## rhombohedral Rb4ZnP2 (rubidium zinc phosphide) (R-3m, No. 166), temperature: 300
r²SCAN results
lattice thermal conductivity in its best direction at 300 K by the Boltzmann equation in r2SCAN: 1.02 W/(m K)
mean lattice thermal conductivity with one isotope of each element at 300 K by the Boltzmann equation in r2SCAN: 0.95 W/(m K)
share of the heat-carrying phonons' scattering that is by four-phonon collisions at 300 K by the Boltzmann equation in r2SCAN: 12.1 %
free path beyond which half of the heat is carried at 300 K by the Boltzmann equation in r2SCAN: 16.9 nm
lattice thermal conductivity along a at 300 K by the Boltzmann equation in r2SCAN: 1.02 W/(m K)
lattice thermal conductivity along b at 300 K by the Boltzmann equation in r2SCAN: 1.02 W/(m K)

## orthorhombic Be3SiAs2Te2 (Pmma, No. 51)
r²SCAN+rVV10 results
lattice thermal conductivity in its best direction at 300 K by the Boltzmann equation in r2SCAN: 70.27 W/(m K)

## triclinic Tl2Ag2HgZn3As4Se12 (P1, No. 1)
r²SCAN results
lattice thermal conductivity in its best direction at 300 K by the Boltzmann equation in r2SCAN: 0.30 W/(m K)

## LaSbSiO6 (P312), temperature: 300
r²SCAN results
lattice thermal conductivity in its best direction at 300 K by the Boltzmann equation in r2SCAN: 9.62 W/(m K)
mean lattice thermal conductivity with one isotope of each element at 300 K by the Boltzmann equation in r2SCAN: 8.97 W/(m K)
share of the heat-carrying phonons' scattering that is by four-phonon collisions at 300 K by the Boltzmann equation in r2SCAN: 4.2 %
free path beyond which half of the heat is carried at 300 K by the Boltzmann equation in r2SCAN: 30.0 nm
lattice thermal conductivity along a at 300 K by the Boltzmann equation in r2SCAN: 9.62 W/(m K)
lattice thermal conductivity along b at 300 K by the Boltzmann equation in r2SCAN: 9.62 W/(m K)